DFT results

r²SCAN+rVV10 gives a surface Ir atom (bonded to 9 Ir, and to N of the adsorbate; 0.1 Å above the adsorbate-free surface's top heavy atom) beside reacted SiH2(NHtBu)2 (split into C8H20N2Si (on Ir) and 2 × H (on Ir)) on bare Ir(111) (coverage 0.63 per nm²) (remark: other products may be lower) a shortest bond length Ir-Ir of 2.69 Å, a longest bond length Ir-Ir of 2.79 Å and a bond length Ir-N (to the adsorbate) of 2.22 Å.

r²SCAN+rVV10 predicts that a cluster of 4 Re atoms on the clean rutile TiO2(110) surface (putative global minimum, unreacted with the surface) (remark: this method missed its lab check; rests on an intact structure that is metastable against reacting with the surface; depends on the slab's thickness) has a binding energy per atom against isolated adatoms (positive if bound) of 2.25 eV, an energy to detach one atom as an isolated adatom of 3.12 eV, an energy per atom relative to the bulk metal of 2.97 eV, a binding energy per atom against free atoms (positive if bound) of 4.99 eV and an energy to split into adsorbed clusters of 2 and 2 atoms of 2.68 eV.

HSE06-D3(BJ)//r²SCAN+rVV10 gives the reaction O-H* + Zr(NEtMe)4 → O-Zr(NEtMe)3* + HNEtMe (first ligand exchange) on a-InGaZnO4 at a surface coverage of 6.9 OH/nm² (simulation box cross-sectional area: 1.16 nm2) (remark: not checked against measurements; one patch of a glass that a learned potential made; the path is probably at a poor site) a reaction energy (from the separated reactants to the separated products) of -2.19 eV, a reaction energy (from the separated reactants to the adsorbed products, before desorption) of -2.29 eV and a desorption energy of the gaseous product of 0.10 eV.

LC-ωPBE-D3(BJ)/SMD//B3LYP-D4 predicts that the aqueous cleavage of the Si-Ge bond of Si(GeH3)3-GeH3 (a cluster model of SiGe) by water (helped by NH3) (3 further explicit waters, etchant at 1 mol/L, associative path) (remark: this method missed its lab check) has a Gibbs energy of the reactant complex relative to the separated reactants (25 °C) of 25.3 kJ/mol, a Gibbs energy of the first transition state relative to the separated reactants (Si-O forms and H transfer, 25 °C) of 90.2 kJ/mol, a Gibbs energy of the first intermediate relative to the separated reactants (adduct, 25 °C) of 80.8 kJ/mol, a Gibbs energy of the second transition state relative to the separated reactants (Si-Ge breaks, 25 °C) of 104.6 kJ/mol, a Gibbs energy of the second intermediate relative to the separated reactants (with the bond broken and a new group on the center, 25 °C) of 78.7 kJ/mol and a Gibbs energy of the third transition state relative to the separated reactants (H transfer, 25 °C) of 83.1 kJ/mol.

r²SCAN+rVV10 predicts that a zero-bias MIM junction of FE Hf0.5Zr0.5O2(001) (Pca2_1) with Mo(110) on both sides (8 cation planes thick, ordered alloy, bcc Mo strained to fit the film, abrupt single-domain model, polarization counted from cubic fluorite, with 1/6 O removed for each outermost cation at its top interface, polarized away from the top interface) (remark: not checked against measurements) has an out-of-plane electric field in the film (negative if it opposes the polarization) of -0.7 MV/cm.

r²SCAN ΔSCF gives an O atom (of a hydroxyl; neighbours Ga at 1.84 Å (which has 4 O), Ga at 1.93 Å (5 O); H at 1.008 Å; 1.01 Å from the defect) at interstitial H (charge +1; as a hydroxyl; nearest metals Ga at 2.3 Å, Ga at 2.5 Å, Ga at 2.5 Å, Ga at 2.7 Å and Zn at 2.8 Å) in amorphous oxide of Ga and Zn in the atomic ratio 2:1 (remark: a learned potential made the glass; includes a lasting rearrangement of the glass; without the cell's charged background, about 0.2 eV higher per unit of positive charge) a core-level O 1s binding-energy shift (relative to its element's mean in the defect-free film) of 1.28 eV.

HSE06 gives gold incorporated on the aluminum sublattice (Au_Al) in cubic ordered In0.25Al0.75As (space group P-43m) (chemically ordered alloy) a lowest stable charge of -2 e.

r²SCAN on r²SCAN+rVV10 geometries gives an O atom (bonded to O, and to Ge of the surface; one of 2 alike) of intact adsorbed O2 on bare Ge(100) slab with p(2×2) dimer buckling (θ = 0.78 nm⁻²) (remark: at best metastable, as a reacted form is lower; less sure, as electrons probably drifted into a level that the hole pulls down) a Bader charge of O (with the core hole, counting its charge) of -0.35 e and an adsorbate's gain of Bader electrons with the core hole (which overstates the charge transfer) of 0.53.

PBEsol ΔSCF on HSE06 geometries gives an O atom (bonded to 1 H at 0.97 Å, 2 Zn at 1.96 to 2.05 Å and 1 Ga at 2.09 Å; bonded to the added H; 1.1 Å into the amorphous InGaZnO4 from the interface) at interstitial H (charge +1; 1.0 Å into the amorphous InGaZnO4 from the interface) in a stack of amorphous HfO2 on amorphous InGaZnO4 (remark: atoms' shifts narrowly missed their lab check; one small model of the interface) a core-level O 1s binding-energy shift (relative to the same atom without the defect) of 2.33 eV, an initial-state part of the O 1s shift (relative to the same atom without the defect) of 1.75 eV and a final-state (screening) part of the O 1s shift (relative to the same atom without the defect) of 0.58 eV.

LAK with a full core hole on r²SCAN geometries predicts that an O atom (of a hydroxyl; neighbours Ga at 1.88 Å (which has 4 O), In at 2.15 Å (6 O); H at 0.975 Å; 0.98 Å from the defect) at interstitial H (charge +1; as a hydroxyl; nearest metals Ga at 2.4 Å, Ga at 2.6 Å, In at 2.7 Å, Ga at 2.8 Å and Ga at 3.0 Å) in amorphous In-Ga-Zn oxide (In:Ga:Zn = 2:3:1) (1 eV broadening, energy scale calibrated to ZnO's measured peak) (remark: not checked against measurements; a learned potential made the glass) has a peak cross-section of the O K-edge absorption (the only peak) of 1.52 Mb.

HISS gives an As vacancy near the heterointerface of Al0.25Ga0.75As grown pseudomorphically on GaAs(001) (in the Al0.25Ga0.75As, 5.0 Å away from interface 1, site bonded to 1 aluminum and 3 gallium atoms) (remark: one site in one model; one charge is only metastable; the same calculation in HSE06 missed its lab check) a transition level above valence band of GaAs (+2/+1) of -0.04 eV.

optB88-vdW//rev-vdW-DF2 predicts that the reaction Rh(MeCp)(chd)* → Rh(cyclo[CH2CHCHCHCHCH])(MeCp)* + H* on Rh(211) precovered with 1.7 (MeCp) per nm² (1.78 nm² cell, chd: 1,3-cyclohexadiene) (remark: the same calculation in rev-vdW-DF2 missed its lab check on clean surfaces' barriers; the layer has a lower arrangement that the search missed; the barrier may be too high, as the path starts above the reactants' lowest state; the saddle has no imaginary mode on a rigid slab; DFT didn't follow the whole path) has an energy of the transition state relative to the gas-phase reactant of -1.50 eV.

HSE06 on r²SCAN geometries gives an O atom (bonded to 3 Ga; 3.98 Å from the defect) at interstitial H (charge -1; as a hydroxyl; nearest metals Ga at 2.3 Å, Ga at 2.5 Å, Ga at 2.6 Å, Zn at 2.7 Å and Ga at 2.9 Å) in amorphous Ga-Zn oxide (Ga:Zn = 5:1) (remark: such values missed their lab check; a learned potential made the glass; metals trap two of the electrons) a quadrupole coupling C_Q of ¹⁷O of 6.38 MHz.

LAK on r²SCAN geometries predicts that a Ga atom (bonded to 5 O; to 4 O without the defect; 2.79 Å from the defect) at an O vacancy holding one H (charge +1; as H on metal; the missing O was bonded to 3 Ga; nearest metals Ga at 1.6 Å, Ga at 2.8 Å, Ga at 3.0 Å, Ga at 3.1 Å and Ga at 3.3 Å) in amorphous Ga2O3 (remark: such values missed their lab check; a learned potential made the glass) has a quadrupole coupling C_Q of ⁷¹Ga of 22.3 MHz.

r²SCAN+rVV10 gives P42/nmc tetragonal ZrO2 containing 6.25% tin on the metal sites (in-plane lattice fixed to the polar phase's (111) plane at +2% biaxial strain, most stable orientation of this phase, one Zr30Sn2O64 special quasirandom structure) (remark: this method missed its lab check; the tetragonal cell is distorted, and is tetragonal only on average) a mean static permittivity (at fixed strain) of 50.9, a static permittivity normal to the film (at fixed strain, with its fourfold axis at about 55° to the film's normal) of 30.3, a lowest principal static permittivity (at fixed strain) of 17.9, a middle principal static permittivity (at fixed strain) of 39.2 and a highest principal static permittivity (at fixed strain) of 95.7.

r2SCAN predicts that substitutional N on the P site at the P-core 30° Shockley partial in cubic indium(III) phosphide (space group F-43m) (Burgers vector 1/6⟨112⟩, line along ⟨110⟩, glide plane (111), core structure: glide set, with its core atoms paired along the line, one defect per 16.7 Å of line) has a distance from N to its nearest atom (in the bulk, charge 0) of 2.25 Å, a Löwdin charge of N (in the bulk, charge 0) of -0.81 e and a relaxation volume (in the bulk, charge 0) of -25.2 Å³.